Calculated properties

* NiTi5Sb3 [#193]: DFT (r2SCAN) (remark: the magnetic order is undecided) net spin moment 0.00 μB/atom
* FeCsO2 [#182]: r2SCAN+U net spin moment 0.00 μB/atom
* Bi2SnS5 [P21/m]: DFT (r2SCAN) net spin moment 0.00 μB/atom
* Pd5Ag2Si3 [Cmcm]: DFT (r2SCAN) net spin moment 0.00 μB/atom